With DFT-r2SCAN, we obtain for LaPt5Ge2 (I4/mmm, tetragonal) a mass per unit volume of 15.15 g/cm³, an energy relative to the most stable decomposition products of 285 meV/atom, a cohesion energy of 5.52 eV/atom and a Fermi-level density of states of 0.32 per eV per atom. With r2SCAN+rVV10, we obtain for PbSb2Te4 (R-3m, rhombohedral) a mass per unit volume of 6.83 g/cm³ and a cohesion energy of 2.87 eV/atom.